First-principles data

When a (110) film of IrRhZnSn (about 9 Å thick, with Pt for the outermost Ir) is calculated with GGA-PBEsol, the calculated band gap is 0.00 eV. We ran DFT-LDA on a F dopant on an O site (site 3 of 3) in Ca3Cu2O5 in No. 71 (10% F) (remark: doubtful: the average over energy may be far from the value at the Fermi level itself, and can even change the other way) and found that its density of states within about 0.4 eV of the Fermi level is 0.177 states/eV per atom. We ran HSE06 hybrid DFT on a neutral C interstitial defect in Ba8IrO2 in No. 2 (33-atom cell, from the pure elements) (remark: doubtful: it includes the strain energy of another functional's geometry) and found that its formation energy is 1.87 eV. When Ag3Zn3Ga2 in No. 12 is calculated with GGA-PBEsol, the formation energy is -0.02 eV per atom.